DFT results

A neutral oxygen monovacancy (V_O) (next to 1 Sc) in La3ScO6 [R-3, rhombohedral] (periodic cell with 40 atoms) was studied in r2SCAN+D3(BJ)-ATM, where its calculated widest gap near the Fermi level equals 3.317 eV and its calculated gap between filled and empty levels equals 1.014 eV.

Within v2-sregTM, ZrScTi2Ni8Al4 [I4/mmm, tetragonal] is found to have a density of states within about 0.4 eV of the Fermi level of 0.706 states/eV per atom.

Within hybrid DFT (HSE06), UCuGa(10-10) surface [P63/mmc, hexagonal] (4.0 Å thin film) is found to have a density of states within about 0.2 eV of the Fermi level of 0.389 states/eV per atom, a spin polarisation near the Fermi level of 11.42 % and a largest spin moment on one atom of 2.541 μB.

AlIn7Se8 [Cm] was studied in r2SCAN+D3(BJ), where its density equals 5.228 g/cm³, its mean distance to the nearest neighbour equals 2.598 Å, its lattice constant a equals 34.50 Å, its lattice constant b equals 3.980 Å, its lattice constant c equals 6.904 Å and its β of the conventional cell equals 101.5 °.

Within rSCAN, a sheet of Sb4STe5 [C2/m] (1 layer) is found to have an electron affinity of 4.27 eV.

Within hybrid DFT (HSE06), CuTiGe(001) surface [I4/mmm, tetragonal] (13.0 Å thin film) (remark: doubtful: it includes the strain energy of another functional's geometry) is found to have a surface energy of 1.63 J/m2.

Within vdW-DF-cx, a rhodium-on-cobalt substitution (Rh_Co) in Ir7Co [Fm-3m, cubic] (1 of 4 replaced) is found to have a density of states within about 0.4 eV of the Fermi level of 1.135 states/eV per atom, a spin polarisation near the Fermi level of 4.13 % and a largest spin moment on one atom of 1.136 μB.

A tellurium-on-sulfur substitution (Te_S) (site 2 of 4) in ordered Mg0.25Zn0.75S0.5Se0.5 [P3m1, trigonal] (1 of 12 replaced) was studied in DFT (r2SCAN), where its lattice constant a equals 3.975 Å, its lattice constant c equals 26.04 Å, its mean distance from the doped site to its 4 nearest neighbours equals 2.602 Å and its change in volume per atom equals 1.620 %.

A sulfur-on-nitrogen substitution (S_N) in Mo3Pd2N [P4132, cubic] (1 of 4 replaced) was studied in DFT (r2SCAN), where its density of states within about 0.4 eV of the Fermi level equals 0.542 states/eV per atom.

The (110) surface of B2 GdAl [Pm-3m] (7.6 Å film) was studied in DFT (r2SCAN), where its net moment equals 3.95 μB/atom.

Neutral manganese on the calcium site (Mn_Ca) in a sheet of Ca2MnI6 (periodic cell with 36 atoms) was studied in HISS, where its calculated widest gap near the Fermi level equals 4.740 eV, its calculated gap between filled and empty levels equals 4.740 eV, its net spin moment of the cell equals 25 μB and its largest spin moment on one atom equals 4.771 μB.

Ge-III was studied in TM, where its calculated widest gap near the Fermi level equals 0.573 eV and its calculated gap between filled and empty levels equals 0.573 eV.

The (10-10) surface of Au5Cu [P-62m] (12.7 Å film) was studied in r2SCAN-L (remark: doubtful), where its work function equals 4.84 eV.

Within optB88-vdW, Mg2CuAs2O8 [P-1, triclinic] is found to have a largest spin moment on one atom of 0.578 μB.

A cadmium-on-gold substitution (Cd_Au) (14-fold site) in Mg4Au3As [R-3m, rhombohedral] (1 of 12 replaced) was studied in r2SCAN+SOC, where its density of states within about 0.4 eV of the Fermi level equals 0.263 states/eV per atom.

Within DFT-PBEsol, a neutral zirconium monovacancy (V_Zr) (3-fold site) in Zr4AlN2 [Cmcm, orthorhombic] (28-atom simulation cell, with respect to the elemental phases) (remark: doubtful: it relaxed to a cell whose proportions differ from the given one's by over 8%) is found to have a defect formation energy of 2.87 eV.

Within r2SCAN+rVV10, Mn2ZrWO8 [Cmmm, orthorhombic] (remark: not the ground state) is found to have an energy of formation of -2.57 eV/atom.

A tantalum-on-barium substitution (Ta_Ba) in Ba2Nb5O9 [P4/mmm, tetragonal] (1 of 4 replaced) was studied in hybrid DFT (HSE06), where its density of states within about 0.4 eV of the Fermi level equals 0.118 states/eV per atom.

CdZrF6(001) surface [Fm-3m, cubic] (4.2 Å thin film) was studied in hybrid DFT (HSE06), where its mean distance to the nearest neighbour equals 2.033 Å, its distance between the film's outermost nuclei equals 3.867 Å and its shortest distance between two atoms equals 1.933 Å.

Lu substituting for Sc in K2ScRuO6 [Fm-3m] (1 in 4) was studied in OFR2, where its density of states within about 0.4 eV of the Fermi level equals 0.409 states/eV per atom.

A phosphorus-on-tellurium substitution (P_Te) in Y2Se2Te [Immm, orthorhombic] (1 of 7 replaced) was studied in GW (G0W0 from r2SCAN), where its calculated gap between filled and empty levels equals 1.343 eV.

Within PET-OMat-S (machine-learned potential), neutral interstitial gallium (Ga_i) in ordered In0.75Ga0.25As [Pmm2, orthorhombic] (32-atom simulation cell, with respect to the elemental phases) is found to have a defect formation energy of 1.48 eV.

TaSn2 [P6222, hexagonal] was studied in DFT (LDA), where its density of states within about 0.2 eV of the Fermi level equals 0.509 states/eV per atom.

Within DFT (LDA), body-centered cubic V(001) surface (10.4 Å thin film) is found to have a density of states within about 0.2 eV of the Fermi level of 1.465 states/eV per atom.